{"formula": "F diffusion along the Σ11 (332)[1-10] symmetric tilt grain boundary in bcc Mo", "xc": "RPBE", "remark": "the same calculation in r2SCAN missed its lab check", "activation enthalpy of diffusion in the [11̄0] direction, including any defect formation enthalpy [eV]": 1.89, "activation enthalpy of diffusion in the [113̄] direction, including any defect formation enthalpy [eV]": 0.90, "activation energy in the easiest direction minus the bulk value [eV]": 0.18, "Ea,gb(min) − Ea,bulk + ΔE_seg [eV]": -1.91}
{"formula": "Ti diffusion along the Σ7 (321)[-111] symmetric tilt grain boundary in fcc Ir", "xc": "DFT (PBEsol)", "remark": "the same calculation in r2SCAN missed its lab check", "activation enthalpy of diffusion in the [1̄11] direction, including any defect formation enthalpy [eV]": 2.88, "activation enthalpy of diffusion in the [14̄5] direction, including any defect formation enthalpy [eV]": 3.03, "activation energy in the easiest direction minus the bulk value [eV]": -1.91, "Ea,gb(min) − Ea,bulk + ΔE_seg [eV]": -1.95}
{"formula": "Ti diffusion along the (112̄2)[11̄00] symmetric tilt grain boundary in hcp Ru", "xc": "RPBE", "remark": "the same calculation in r2SCAN missed its lab check", "activation enthalpy of diffusion in the [11̄00] direction, including any defect formation enthalpy [eV]": 3.88, "activation enthalpy of diffusion in the [112̄3̄] direction, including any defect formation enthalpy [eV]": 3.32, "activation energy in the easiest direction minus the bulk value [eV]": -1.40, "Ea,gb(min) − Ea,bulk + ΔE_seg [eV]": -1.68}
{"formula": "B diffusion along the coincident-site Cu(111)/TaN(0001) heterointerface (Ta-terminated, WC-type TaN)", "case": "4:3 surface unit cells, twist angle 30°, in-plane strain in TaN of -0.6% and -0.6%", "xc": "DFT (r2SCAN)", "remark": "this method missed its lab check; an idealized interface; may depend on the cell's width", "activation enthalpy of diffusion in the [1̄01] direction, including any defect formation enthalpy [eV]": 0.45, "activation enthalpy of diffusion in the [12̄1] direction, including any defect formation enthalpy [eV]": 0.45, "activation energy in the easiest direction minus the bulk value [eV]": -0.51, "Ea,gb(min) − Ea,bulk + ΔE_seg [eV]": -1.98}
{"formula": "interphase-boundary diffusion of In along the coincidence-matched Cu(111)/Ru(0001) interface", "case": "coincidence lattice with 13:12 surface cells, θ = 16.1°, ε(Ru) = -2.7%, -2.7%", "xc": "DFT (r2SCAN)", "remark": "this method missed its lab check; an idealized interface", "activation enthalpy of diffusion in the [1̄01] direction, including any defect formation enthalpy [eV]": 1.47, "activation enthalpy of diffusion in the [12̄1] direction, including any defect formation enthalpy [eV]": 1.47, "activation energy in the easiest direction minus the bulk value [eV]": -0.22, "Ea,gb(min) − Ea,bulk + ΔE_seg [eV]": -0.54}
{"formula": "Pt diffusion along the coincidence interface of Rh(111) with Ti-terminated TiN(111)", "case": "matched at 16:13 surface cells, rotated by 13.9°, TiN strained by -0.4% and -0.4%", "xc": "RPBE", "remark": "the same calculation in r2SCAN missed its lab check; an idealized interface; metastable, as the host can rebuild around the defect", "activation enthalpy of diffusion in the [1̄01] direction, including any defect formation enthalpy [eV]": 3.04, "activation enthalpy of diffusion in the [12̄1] direction, including any defect formation enthalpy [eV]": 3.04, "activation energy in the easiest direction minus the bulk value [eV]": -0.32, "Ea,gb(min) − Ea,bulk + ΔE_seg [eV]": -0.63}
{"formula": "Hf diffusion along the coincidence interface of Cu(111) with N-terminated TiN(111)", "case": "matched at 4:3 surface cells, rotated by 30°, TiN strained by -2.4% and -2.4%", "xc": "DFT (PBEsol)", "remark": "the same calculation in r2SCAN missed its lab check; an idealized interface", "activation enthalpy of diffusion in the [1̄01] direction, including any defect formation enthalpy [eV]": 3.97, "activation enthalpy of diffusion in the [12̄1] direction, including any defect formation enthalpy [eV]": 3.97}
{"formula": "C diffusion in fcc Au (bulk)", "xc": "DFT (PBEsol)", "remark": "the same calculation in r2SCAN missed its lab check", "overall diffusion activation energy (migration plus any defect formation) [eV]": 0.52}